DFT results

We ran PBEsol on VSe2 (vanadium selenide) (No. 136) and found that its calculated band gap is 0.00 eV.

When CH6F6N3As (R-3m) (at 3 GPa) is calculated with HSE06+D3(BJ), the calculated band gap is 5.24 eV.

When La3Pd4Ga4 (Immm) is calculated with HSE06, the calculated band gap is 0.00 eV.

We ran HSE06 on Ti10B5CSi4 (No. 6) (+1% uniaxial strain parallel to [100]) and found that its calculated band gap is 0.00 eV.

When C8H10N2O6 (No. 1) (P = 4.5 GPa) is calculated with PBEsol+D3(BJ), the calculated band gap is 1.94 eV.

When the Ti-Mn-Ga compound TiMn2Ga (No. 225) is calculated with r2SCAN+SOC (remark: doubtful), the calculated band gap is 0.00 eV.

When the Hf-Fe compound HfFe2 (No. 227) is calculated with r2SCAN-L, the calculated band gap is 0.00 eV.

When Pb2FeMoO6 (lead iron molybdenum oxide) (No. 87) is calculated with mBEEF, the calculated band gap is 0.00 eV.

When C20H24N4O10 (No. 2) (P = 1.5 GPa) is calculated with HSE06+D3, the calculated band gap is 3.08 eV.

When Sn2Au2Ag2SrBaSe8 (No. 3) (+2% isotropic strain within the (001) plane) is calculated with revM11, the calculated band gap is 5.27 eV.

We ran r2SCAN on the Y-Pd-Au-Zn compound Y4PdAu2Zn (No. 166) (at the lattice parameters of Y4PdCu2Zn) and found that its calculated band gap is 0.00 eV.

We ran HSE06 on Nb7Co (Pm-3) and found that its calculated band gap is 0.00 eV.

When the Pt-Cd compound Pt5Cd (No. 65) is calculated with HSE06, the calculated band gap is 0.00 eV.

When GeSi6C3 (No. 160) (P = 4.5 GPa) is calculated with vdW-DF, the calculated band gap is 0.00 eV.

We ran HSE06 on FeAgO4 (iron silver oxide) (No. 82) (remark: doubtful) and found that its calculated band gap is 0.64 eV.

We ran HSE12s on Zr2WTi2C5 (zirconium tungsten titanium carbide) (No. 166) (P = 16 GPa) and found that its calculated band gap is 0.00 eV.